Simulation summary

- gahnite (ZnAl2O4), -0.5% biaxial strain in the (001) plane: GGA-PBEsol E_strain 0.474 meV per atom, direction-averaged in-plane stress σip (positive for tension) -1.417 GPa
- CuIn2AsSe2 (I-4m2), +3% biaxial strain in the (001) plane: BEEF-vdW E_strain 8.121 meV per atom, direction-averaged in-plane stress σip (positive for tension) 1.568 GPa
- B5N2P2As (I-4m2), -1% uniaxial strain along [001]: MACE-MPA-0 (machine-learned potential) E_strain 0.507 meV per atom, uniaxial stress (tension positive) -1.698 GPa
- Zn3S2Se (I-4m2), -1% biaxial strain in the (100) plane: Stillinger-Weber (force field) E_strain 1.648 meV per atom, direction-averaged in-plane stress σip (positive for tension) -1.288 GPa
- ScAgCuIn (F-43m), -2% biaxial strain in the (001) plane: PET-OMat-S (machine-learned potential) E_strain 2.804 meV per atom, direction-averaged in-plane stress σip (positive for tension) -1.203 GPa
- ordered Sc0.5Ga0.5N (Cm), -2% uniaxial strain along [010]: GGA-PBEsol E_strain 3.082 meV per atom, uniaxial stress (tension positive) -4.051 GPa
- InAl3P2Sb2 (R3m), +1.5% biaxial strain in the (0001) plane, other dimensions held: PBEsol+D3(BJ)+SOC E_strain 5.482 meV per atom, direction-averaged in-plane stress σip (positive for tension) 2.255 GPa
- SiC (I212121), +1% biaxial strain in the (001) plane: PET-OMAD-S (machine-learned potential) E_strain 2.076 meV per atom, direction-averaged in-plane stress σip (positive for tension) 3.047 GPa
- TiFe2Co2Au (Imm2), +1% biaxial strain in the (001) plane: CHGNet 0.3.0 (machine-learned potential) E_strain 0.854 meV per atom, direction-averaged in-plane stress σip (positive for tension) 0.953 GPa
- Bi2S3 (R-3c), -0.8% uniaxial strain along [0001]: GGA-PBEsol E_strain 0.140 meV per atom, uniaxial stress (tension positive) -0.204 GPa
- AgCuCdSiSe4 (I-4), +3.6% uniaxial strain along [110]: GGA-PBEsol E_strain 5.351 meV per atom, uniaxial stress (tension positive) 2.065 GPa
- La4S2TeSeH4 (C2/m), +0.75% biaxial strain in the (010) plane: r²SCAN E_strain 1.046 meV per atom, direction-averaged in-plane stress σip (positive for tension) 1.118 GPa
- ZnAs (Pbca), -1.6% uniaxial strain along [010]: r²SCAN E_strain 1.927 meV per atom, uniaxial stress (tension positive) -1.997 GPa
- ilmenite-type LiNbO3 (R-3), +1% biaxial strain in the (11-20) plane: optB88-vdW E_strain 1.030 meV per atom, direction-averaged in-plane stress σip (positive for tension) 1.448 GPa
- B3N2P (Imm2), +3.6% biaxial strain in the (100) plane, other dimensions held: AM05 E_strain 43.12 meV per atom, direction-averaged in-plane stress σip (positive for tension) 23.60 GPa
- alpha-V2O5 (Pmmn), +1.5% biaxial strain in the (100) plane: MS1 E_strain 2.503 meV per atom, direction-averaged in-plane stress σip (positive for tension) 1.553 GPa
- Y2CN2O2 (P-3m1), -1.5% biaxial strain in the (0001) plane: GGA-PBEsol E_strain 4.551 meV per atom, direction-averaged in-plane stress σip (positive for tension) -3.530 GPa
- FeSeS (Pmn2_1), +1.5% shear strain between [010] and [001]: r²SCAN E_strain 1.355 meV per atom, shear stress σs 1.937 GPa
- ordered CaSe0.8Te0.2 (I4/m), -2% biaxial strain in the (001) plane: GGA-PBEsol E_strain 8.891 meV per atom, direction-averaged in-plane stress σip (positive for tension) -2.838 GPa
- Mg2Hg2Se3Te (P3m1), +2% biaxial strain in the (0001) plane, other dimensions held: AM05 E_strain 6.940 meV per atom, direction-averaged in-plane stress σip (positive for tension) 1.820 GPa
- In3GaN2As2 (Cm), -0.5% biaxial strain in the (010) plane: GAM E_strain 0.541 meV per atom, direction-averaged in-plane stress σip (positive for tension) -0.701 GPa
- CoNi2 (I4/mmm), -0.5% biaxial strain in the (001) plane: EAM (force field) E_strain 0.393 meV per atom, direction-averaged in-plane stress σip (positive for tension) -1.063 GPa
- Ta2Co (I4/mcm), +2% biaxial strain in the (110) plane: GGA-PBEsol E_strain 11.51 meV per atom, direction-averaged in-plane stress σip (positive for tension) 5.733 GPa
- InAl4PAs4 (R3m), -0.75% uniaxial strain along [0001]: r²SCAN E_strain 0.554 meV per atom, uniaxial stress (tension positive) -1.010 GPa